DFT results

compound & system & theory & remark & result \\
\hline
V_O plus 2 N replacing 2 neighboring O, near the a-Al$_2$O$_3$/a-InGa$_3$Zn$_2$O$_8$ heterointerface & at a depth of 0.3 Å in amorphous InGa$_3$Zn$_2$O$_8$ from interface 1 & HISS & one site in one model; involves a charge at which two N have bonded as N2 or its anion; the defect moves or rebonds away from this site; includes a wider rearrangement of the stack; an unsure charge correction; the same calculation in HSE06 missed its lab check & thermodynamic transition level ε(+6/+3) relative to the valence band maximum of amorphous InGa$_3$Zn$_2$O$_8$ 2.47 eV \\
substitutional Zn on an Hf site near the amorphous HfO$_2$/amorphous InGa$_3$Zn$_2$O$_8$ interface & 1.0 Å from interface 1 in a-HfO$_2$, coordinated by 5 O & HSE06 & one site in one model; a metastable level; not converged with the cell's size; this method missed its lab check & thermodynamic transition level ε(-1/-2) relative to the valence band maximum of amorphous InGa$_3$Zn$_2$O$_8$ 1.45 eV; CTL (-1/-2) depth below the a-InGa$_3$Zn$_2$O$_8$ CBM 1.41 eV; thermodynamic transition level ε(-1/-2) relative to the valence band maximum of amorphous HfO$_2$ 0.89 eV; CTL (-1/-2) depth below the a-HfO$_2$ CBM 4.66 eV \\